DFT results

compound & theory & ΔE of the hop [eV] & migration energy barrier [eV] \\
\hline
S hop along Si³⁺–O–Si³⁺ across site 24 (∠Si–O–Si = 141°) in model C of the SiO$_{2}$/Si(110) interface & PET-MAD (a learned potential) & 0.428 & 0.511 \\
C jump along Si(0)-Si(2+)-O in model A of the SiO$_{2}$/Si(001) interface (entry 40, Si-Si bond length 2.36 Å, Si-O-Si bond angle 144°) at an applied strain of +0.6% & PET-MAD (a learned potential) & 2.78 & 3.68 \\